First-principles data

According to r2SCAN+D3(BJ), a substitutional Ti impurity at the Ta site (TiTa) in Nb2Ta2SrO6 (space group #123) (1 in 6) has a density of states within about 0.4 eV of the Fermi level of 0.214 states/eV per atom.
At the r2SCAN+SOC level, a neutral missing Au atom (VAu) in AuBa2 (space group #140) (24-atom cell, Ba-rich) (remark: doubtful: it includes the strain energy of another functional's geometry) shows a formation energy of 0.14 eV.